{"formula": "substitutional chlorine impurity (Cl_O) in amorphous InGaZnO4 prepared by melt quenching at 3 K/ps", "case": "site mean", "xc": "hybrid DFT (HSE06)", "remark": "a learned potential made the glass; not checked against measurements", "reaction energy of filling the O vacancy (negative if favourable) (from ½Cl2, charge 0 when empty and +1 when filled, Fermi level at the conduction band minimum) [eV]": -1.63, "reaction energy of filling the O vacancy (negative if favourable) (from ½Cl2, charge +2 when empty and +1 when filled, Fermi level at the conduction band minimum) [eV]": -1.70}